Calculated properties

At the LDA level, Bi₂InSbS₂Te₄ (Pm, No. 6) (remark: doubtful: it includes the strain energy of another functional's geometry) shows a formation energy from the elements of -0.29 eV atom⁻¹.
At the AM05 level, the point defect I_{Cl} in alpha-CsCl (Pm3̄m, No. 221) (on 1 of 16 sublattice sites) (remark: doubtful: it includes the strain energy of another functional's geometry) shows a substitution energy of 0.83 eV.
At the PET-MAD-S 1.6+D3(BJ) (machine-learned potential) level, NbO₂ (I4₁/a, No. 88) shows an atomic volume of 11.6 A^3/atom.
According to rev-vdW-DF2, a 2D sheet of ordered W₀.₅Mo₀.₅Te₂ (C2/m, No. 12) (2 layers thick) has an electron affinity (EA) of 3.97 eV.
At the PBE level, a (0001) surface slab of Ir₂Ni (film thickness ~13 Å, {111}-oriented with respect to the parent cubic axes) shows a net magnetic moment μ of 0.25 μ_B/atom.
At the PBEsol level, the (112̄0) facet of GeSiC (P3m1, No. 156) (t_film = 9.9 Å) shows a surface energy of 1.04 J m-2.
At the PBE level, NaTi₂O₃ (P3̄m1, No. 164) shows a density of states within about 0.4 eV of the Fermi energy of 0.347 states/eV per atom.
According to PET-MAD-S 1.6 (machine-learned potential), the (110) facet of ordered Ga₀.₅Al₀.₅N (P4/mmm, No. 123) (t_film = 6.2 Å) has a surface energy of 1.29 J m-2.
At the PBEsol level, the point defect Ga_{Hf} (site 1 of 2) in FeNiHf₂O₆ (R3, No. 146) (Ga doping level: 25%) shows a computed width of the largest electronic gap close to E_F of 0.369 eV and a computed energy gap between occupied and unoccupied states of 0.000 eV.
At the PBEsol level, full-Heusler LiPd₂Ge shows an atomic volume of 13.4 A^3/atom.
According to PBE, the point defect Si_{Al} (site 2 of 3) in InGa₂Al₃N₆ (P3m1, No. 156) (on 1 of 9 sublattice sites) (remark: doubtful) has a net magnetic moment of the simulation cell (spin only) of 0.125 Bohr magnetons and a maximum atom-resolved spin moment of 0.010 Bohr magnetons.
According to LDA, the (010) facet of TiMo (Cmme, No. 67) (t_film = 4.5 Å) has an average nearest-neighbor distance of 2.568 Å, a height difference between the highest and lowest nuclei in the film of 2.153 Å and a minimum distance between any two atoms of 2.564 Å.